Compound & Functional & Remark & Result & measured \\
\hline
Y on β-Ga2O3(001) & r2SCAN with HSE06 band edges & this method failed its lab check & n-SBH -0.04 eV; p-SBH 4.23 eV & - \\
LaOS(111)/CuInTe2(001) & r2SCAN+rVV10 & - & W_sep 0.39 J/m2; shortest distance across the interface 2.57 Å; interface dipole -1.85 eV & - \\
tetragonal BaTiO3(100)/RbCl(100) & r2SCAN+rVV10 & - & W_sep 0.47 J/m2; shortest distance across the interface 2.54 Å; interface dipole 0.99 eV & - \\
SiC(111)B (F-43m)/AlN(0001)A heterointerface & r2SCAN+rVV10 & this method missed its lab check & conduction band step from AlN to SiC -2.32 eV & the interface of SiC with AlN (wurtzite): conduction band offset = 1.7 eV (AlN's edge is the higher, film, SiC is 4H polytype) \\
BaF2(111)/Ti(0001) & r2SCAN+rVV10 & an idealized interface; this method failed its lab check & inverse interfacial capacitance density in the static limit -1.2 m²/F; additional equivalent oxide thickness (EOT) including ionic relaxation -0.4 Å & - \\
WB(001)/Sb2Te3(0001) & r2SCAN+rVV10 & this method failed a lab check: work of separation & W_sep 0.90 J/m2 & - \\
Fm-3m Ag(111) on P-3m1 HfS2(0001) & r2SCAN+rVV10 & - & shortest distance across the interface 2.70 Å; interface dipole -0.48 eV & - \\
P3121 Te(10-10) on Pnnm FeSe2(101) & r2SCAN+rVV10 & - & W_sep 0.45 J/m2; shortest distance across the interface 2.56 Å; interface dipole -0.22 eV & - \\